First-principles data

HSE06 ΔSCF on r2SCAN+rVV10 geometries run on non-crystalline HfO₂ carrying 6.7 fluorine atoms per nm² of surface, F atom (bonded to Xe, and to Hf of the surface) of intact adsorbed XeF2, coverage 0.84 per nm² (remark: its lab check passed, but had no case like this; one small patch, and a learned potential made the glass; the surface is metastable, as it has a lower form; at best metastable, as a reacted form is lower; less sure, as electrons probably drifted into a level that the hole pulls down) finished: binding energy Eb of the fluorine 1s level with respect to the vacuum level of the surface without adsorbates (calibrated to one measured line) = 691.65 eV